First-principles data

In3AsP2 in Cc by r²SCAN and r²SCAN+rVV10 (remark: signs depend on the cell's orientation) → electronic contribution to the Pockels coefficient r$_{33}$ 4.40 pm/V, electronic contribution to the Pockels coefficient r$_{21}$ 3.09 pm/V, electronic contribution to the Pockels coefficient r$_{62}$ 3.09 pm/V, electronic contribution to the Pockels coefficient r$_{11}$ -3.09 pm/V, electronic contribution to the Pockels coefficient r$_{42}$ -2.20 pm/V, electronic contribution to the Pockels coefficient r$_{23}$ -2.20 pm/V
Pr4O4(PO4)Cl in Pmn21 by r2SCAN (remark: signs depend on the cell's orientation) → electronic contribution to the Pockels coefficient r$_{42}$ 0.02 pm/V, electronic contribution to the Pockels coefficient r$_{13}$ -0.38 pm/V, electronic contribution to the Pockels coefficient r$_{33}$ 0.26 pm/V, electronic contribution to the Pockels coefficient r$_{51}$ -0.35 pm/V, electronic contribution to the Pockels coefficient r$_{23}$ 0.02 pm/V
MgInGaO$_4$ in R3m, No. 160 by r2SCAN (remark: signs depend on the cell's orientation) → electronic contribution to the Pockels coefficient r$_{33}$ -0.34 pm/V, electronic contribution to the Pockels coefficient r$_{51}$ 0.36 pm/V, electronic contribution to the Pockels coefficient r$_{22}$ 0.08 pm/V, electronic contribution to the Pockels coefficient r$_{13}$ 0.34 pm/V
Cd4SeS3 in Pmn21 by r²SCAN and r²SCAN+rVV10 (remark: signs depend on the cell's orientation) → electronic contribution to the Pockels coefficient r$_{33}$ 1.98 pm/V, electronic contribution to the Pockels coefficient r$_{23}$ -1.01 pm/V, electronic contribution to the Pockels coefficient r$_{13}$ -1.01 pm/V, electronic contribution to the Pockels coefficient r$_{51}$ -0.99 pm/V, electronic contribution to the Pockels coefficient r$_{42}$ -1.00 pm/V